DFT results

Al2Co2Ge (P3m1, No. 156) by DFT-r2SCAN → crystal density 6.20 g cm⁻³, E_coh 4.42 eV per atom, N(EF) 0.636 per eV per atom
Ir4Cu4BiBa7O24 (P1, No. 1) by DFT-HSE06 (remark: the magnetic order is undecided) → largest atom-resolved magnetic moment 1.20 μB, saturation magnetisation μ_0M_s 0.02 T, energy by which FM order is favored over the best competing order -3 meV per magnetic atom